Computed values

Formula	Method	Remark	Result
MoSSe/PdSe2 vdW heterojunction	r2SCAN+rVV10 with HSE06 band edges	this method failed a lab check: barrier for holes	valence band discontinuity ΔE_v (positive if higher in PdSe2) -0.363 eV
SnS2/MoTe2 vdW heterojunction	r2SCAN+rVV10 with HSE06 band edges	unreliable, as it has next to no gap; this method failed a lab check: barrier for holes	valence band discontinuity ΔE_v (positive if higher in MoTe2) 2.254 eV
GaSe on PtO2	r2SCAN+rVV10 with HSE06 band edges	this method failed a lab check: barrier for holes	valence band discontinuity ΔE_v (positive if higher in PtO2) -1.795 eV
HfSe2 on HfSeS	r2SCAN+rVV10 with HSE06 band edges	this method failed a lab check: barrier for holes	valence band discontinuity ΔE_v (positive if higher in HfSeS) -0.260 eV
MoSeTe/PtSe2 vdW heterojunction	r2SCAN+rVV10 with HSE06 band edges	this method failed a lab check: barrier for holes	valence band discontinuity ΔE_v (positive if higher in PtSe2) -0.700 eV
WSSe/HfS2 vdW heterojunction	r2SCAN+rVV10 with HSE06 band edges	this method failed a lab check: barrier for holes	valence band discontinuity ΔE_v (positive if higher in HfS2) -1.624 eV
SnSe2/SnS vdW heterojunction	r2SCAN+rVV10 with HSE06 band edges	unreliable, as it has next to no gap; this method failed a lab check: barrier for holes	valence band discontinuity ΔE_v (positive if higher in SnS) 0.817 eV
Mo0.25W0.75Te2/WSeS vdW heterojunction	r2SCAN+rVV10 with HSE06 band edges	this method failed a lab check: barrier for holes	valence band discontinuity ΔE_v (positive if higher in WSeS) -1.019 eV
PbFI/GeH vdW heterojunction	r2SCAN+rVV10 with HSE06 band edges	this method failed a lab check: barrier for holes	valence band discontinuity ΔE_v (positive if higher in GeH) 1.850 eV
PtTeSe on WSSe	r2SCAN+rVV10 with HSE06 band edges	this method failed a lab check: barrier for holes	valence band discontinuity ΔE_v (positive if higher in WSSe) 0.348 eV
BiClTe/WSeTe vdW heterojunction	r2SCAN+rVV10 with HSE06 band edges	this method failed a lab check: barrier for holes	valence band discontinuity ΔE_v (positive if higher in WSeTe) 1.259 eV
SnSe2/ZrSe3 vdW heterojunction	r2SCAN+rVV10 with HSE06 band edges	this method failed a lab check: barrier for holes	valence band discontinuity ΔE_v (positive if higher in ZrSe3) 0.672 eV